Calculated properties

Crystal	Space group	System	Method	Remark	Mean distance from N to 2 O neighbours (for the defect's N) [Å]
rutile O2Sn	P4_2/mnm, #136	N–In complex (N_O–In_Sn), charge state +4, C1 symmetry	HSE06 at r²SCAN's lattice	-	1.250
wurtzite ZnO	P63mc	N on O's site next to Na on Zn's site, charge +4, C1 symmetry	RPBE at r²SCAN's lattice	further local modes may be missing	1.270